Computed values

Within one-shot HSE06 on r2SCAN+rVV10 orbitals and geometries, a freestanding Hf$_{0.5}$Zr$_{0.5}$O$_{2}$ membrane with (101) faces and 5 cation layers, derived from the tetragonal P42/nmc polymorph (indexed with a = 3.6 Å, b = 3.6 Å, c = 5.2 Å, alternating Hf/Zr layers, coverage of 5 H$_{2}$O per 45 Å² surface cell on each side) (remark: not checked against measurements; it may have no barrier to the lower form; only metastable) is found to have a relative energy ΔE taking the bulk m-phase (P21/c) and isolated H$_{2}$O at 0 K as zero of 19.2 meV per cation.